Within DD-PBE0 on HSE06 geometries, a Rh interstitial defect in 4H-SiC (4H polytype, charge 0, spin 1/2, about C1 symmetry, nucleus: Si with 4 C at 1.78 to 1.89 Å, 5.3 Å from the atom with the most spin) is found to have a net spin on the atom (in its Voronoi cell) of 0.011 electrons.
A substitutional Y impurity at the Hf site complexed with a H interstitial defect in m-HfO2 (charge -1, spin 1/2, about C1 symmetry, nucleus: Hf with 7 O at 2.07 to 2.25 Å, 3.19 Å from the atom with the most spin) was studied in r2SCAN on HSE06 geometries (remark: this charge is never the stable one), where its net spin on the atom (in its Voronoi cell) equals 0.157 electrons.
A substitutional Cl impurity at the O site complexed with a substitutional F impurity at the O site in monoclinic ZrO2 (charge -1, spin 1/2, on the O site with 3 Zr at a mean 2.09 Å and the O site with 3 Zr at a mean 2.09 Å, about C1 symmetry, nucleus: Zr with 7 O at 2.06 to 2.29 Å, 3.26 Å from the atom with the most spin) was studied in PBEsol on HSE06 geometries (remark: this charge is never the stable one), where its net spin on the atom (in its Voronoi cell) equals 0.085 electrons.